Q: What does PBE0-D3(BJ)//ωB97X-D3(BJ) give for the gas-phase dissociative ionization e⁻ + CuCp(OH2) → Cu(OH2) + Cp⁺ + 2 e⁻ (remark: not checked against measurements)?
A: The thermochemical threshold at 0 K is 11.06 eV.

Q: What does PBE0-D3(BJ)//ωB97X-D3(BJ) give for the TiCl₃⁻ + SiH₃⁺ ion-pair channel of gas-phase Ti(SiH₃)Cl₃ under electron impact (remark: not checked against measurements)?
A: The thermochemical threshold at 0 K is 7.80 eV.

Task: estimate the ωB97M-V//ωB97X-D3(BJ) result for the gas-phase ion-pair formation e⁻ + MoCl2(OMe) → MoCl(OMe)⁺ + Cl⁻ + e⁻ (remark: not checked against measurements).
Answer: thermochemical threshold at 0 K 8.09 eV

Q: What does B2GP-PLYP-D3(BJ)//ωB97X-D3(BJ) give for the gas-phase dissociative ionization e⁻ + WCl3 → WCl2 + Cl⁺ + 2 e⁻ (remark: not checked against measurements; a ground state's spin is unsure)?
A: The thermochemical threshold at 0 K is 17.39 eV.